Calculated properties

Sr2TeI2 (space group P-3m1), Cl substituting for Te, 1 in 7
functional: PET-OMat-S+D3(BJ) (machine-learned potential)
energy of substitution: -0.56 eV

chalcostibite copper antimony disulphide (space group Pnma), vanadium-on-copper substitution, 1 in every 8 substituted
functional: DFT (PBEsol)
energy of substitution: 0.34 eV

chalcopyrite copper gallium ditelluride, selenium-on-copper substitution (Se$_{\mathrm{Cu}}$), 1 in every 16 substituted
functional: DFT (PBEsol)
remark: doubtful
energy of substitution: 1.79 eV

Rh$_{2}$In$_{2}$Sn (space group P4/mbm), silicon-on-tin substitution (Si$_{\mathrm{Sn}}$), 1 in every 6 substituted
functional: DFT (PBEsol)
energy of substitution: 0.00 eV

InAlBi$_{2}$ (space group I$\bar{4}$2d), germanium-on-indium substitution (Ge$_{\mathrm{In}}$), 1 in every 8 substituted
functional: PBEsol+D3(BJ)
remark: doubtful: it includes the strain energy of another functional's geometry
energy of substitution: 0.65 eV

In3Ga2AlN6 (space group R3), Si substituting for Ga (site 1 of 2), 1 in 4
functional: r2SCAN+rVV10
energy of substitution: -0.04 eV

Al$_{3}$B$_{2}$P$_{5}$ (space group R3m), lead-on-aluminum substitution (Pb$_{\mathrm{Al}}$) (site 2 of 3), 1 in every 9 substituted
functional: SCAN+rVV10
remark: doubtful: it includes the strain energy of another functional's geometry
energy of substitution: 3.51 eV

A15 Nb$_{3}$Rh, lead-on-rhodium substitution (Pb$_{\mathrm{Rh}}$), 1 in every 8 substituted
functional: HSE06 hybrid DFT
energy of substitution: 2.42 eV

Sb$_{2}$Se$_{2}$Te (space group R3m), gallium-on-antimony substitution (Ga$_{\mathrm{Sb}}$) (next to 6 Se), 1 in every 14 substituted
functional: OFR2
remark: doubtful: it includes the strain energy of another functional's geometry
energy of substitution: -0.25 eV

trirutile Ta$_{2}$VO$_{6}$, scandium-on-vanadium substitution (Sc$_{\mathrm{V}}$), 1 in every 4 substituted
functional: r2SCAN meta-GGA
remark: not the ground state
energy of substitution: -2.37 eV

Pd$_{5}$InSb (space group P4/mmm), zinc-on-palladium substitution (Zn$_{\mathrm{Pd}}$) (12-fold site), 1 in every 20 substituted
functional: r2SCAN meta-GGA
energy of substitution: 0.52 eV

digallium pentatelluride (space group I4/m), manganese-on-tellurium substitution (Mn$_{\mathrm{Te}}$) (4-fold site), 1 in every 20 substituted
functional: DFT-LDA
remark: doubtful: it includes the strain energy of another functional's geometry
energy of substitution: 1.01 eV

CsHSe (space group R3m), antimony-on-selenium substitution (Sb$_{\mathrm{Se}}$), 1 in every 16 substituted
functional: r2SCAN meta-GGA
energy of substitution: 2.62 eV

TaCr2 (space group Fd-3m), Cu substituting for Ta, 1 in 8
functional: HSE06 hybrid DFT
energy of substitution: 1.65 eV

SrCaZnPAs (space group Cmc2$_{1}$), cadmium-on-zinc substitution (Cd$_{\mathrm{Zn}}$), 1 in every 6 substituted
functional: PET-MAD-S 1.6 (machine-learned potential)
energy of substitution: 0.30 eV

CaZnSi (space group P6$_{3}$/mmc), copper-on-zinc substitution (Cu$_{\mathrm{Zn}}$), 1 in every 8 substituted
functional: PET-OMat-S (machine-learned potential)
energy of substitution: 0.13 eV